Q: What does r²SCAN+rVV10 give for a PdSb2(100) (Pa-3)/RbH(100) (Fm-3m) stack, lattice match 2?
A: The closest atomic contact across the interface is 1.76 Å and the interface dipole potential step ΔV is 1.53 eV.

Task: estimate the r²SCAN+rVV10 result for P-31m Ta2N(10-10) on Pna21 ZnSiN2(010).
Answer: closest atomic contact across the interface 1.98 Å and interface dipole potential step ΔV -0.519 eV

Task: estimate the r²SCAN+rVV10 result for a SiTe2(0001) (P-3m1)/BN(0001) (P63/mmc) stack.
Answer: closest atomic contact across the interface 3.61 Å and interface dipole potential step ΔV 0.276 eV

Q: What does r²SCAN+rVV10 give for a Be(0001) (P63/mmc)/Mg2SiO4(100) (Pnma) stack, lattice match 2?
A: The closest atomic contact across the interface is 1.65 Å and the interface dipole potential step ΔV is 2.30 eV.

Q: What does r²SCAN+rVV10 give for a Gd2BiO2(001) (I4/mmm)/RbF(100) (Fm-3m) stack?
A: The closest atomic contact across the interface is 2.28 Å and the interface dipole potential step ΔV is 4.09 eV.

Task: estimate the r²SCAN+rVV10 result for an Ag(111) (Fm-3m)/MgBr2(0001) (P-3m1) stack.
Answer: closest atomic contact across the interface 3.33 Å and interface dipole potential step ΔV 0.778 eV

Task: estimate the r²SCAN+rVV10 result for an YZn(110) (Pm-3m)/Bi2Se3O10(110) (C2/c) stack.
Answer: closest atomic contact across the interface 1.97 Å and interface dipole potential step ΔV -0.0532 eV

Task: estimate the r²SCAN+rVV10 result for Pa-3 CuS2(110) on Fm-3m Li2Te(110), fit 2.
Answer: closest atomic contact across the interface 2.35 Å and interface dipole potential step ΔV 1.12 eV